DFT results

Crystal & Symmetry & Case & measured & Functional & Calculated E_g [eV] \\
\hline
TiPt2S3Se3 & Cm, #8 & biaxially strained by -2.25% in the (001) plane & - & HSE06+D3(BJ) & 1.03 \\
Ga2GeTe & I-42d, #122 & +3% equibiaxial strain in (001), other strain components zero & - & HSE06 & 0.53 \\
Sr2La2O2S3 & C2/m & - & - & HSE06 & 3.24 \\
Zn2NF & I41/amd & - & Zn2NF (phase not stated): band gap = 2.8 eV & M05 & 2.64 \\
ScTiB4 & P6/mmm & 1 + 1 superlattice & - & sX-LDA & 0.00 \\
K3BP2 & C2/c, #15 & - & - & HSE06 & 2.43 \\
HfTiGe2Te2 & P4mm & - & - & HSE06 & 0.00 \\
beta-TiCu3 & - & -3% uniaxial deformation along [010], cell otherwise fixed & - & WC & 0.00 \\